## GaAs(110) (clean surface), surface As atom (bonded to 2 Ga, and to O of the adsorbate; 0.1 Å above the adsorbate-free surface's top heavy atom) beside reacted H2O2 (split into H2O (on Ga) and O (on As and Ga)), surface coverage 0.74 nm⁻²
r2SCAN ΔSCF on r2SCAN+rVV10 geometries results
remark: its lab check passed, but had no case like this; other products may be lower
As 3d5/2 binding energy shift relative to the substrate peak: 0.52 eV
initial-state contribution to the As 3d5/2 core-level shift relative to the substrate peak: 0.22 eV
final-state component of the As 3d5/2 CLS (referenced to the substrate line): 0.30 eV